First-principles data

Compound  Symmetry  Case  Method  Remark  Initial-state N 1s core-level binding energy shift relative to the pristine crystal, averaged over 2 atoms at 4.1 Å from the defect center (higher value of 2 inequivalent site types at that distance) [eV]
beta-Si₃N₄  P6₃/m, #176  N vacancy complexed with a C-for-N substitution, net charge +2, on 3-fold N (N–Si distance 1.73 Å) and 3-fold N (N–Si distances 1.73 to 1.74 Å) sites  r²SCAN  such values missed their lab check  1.62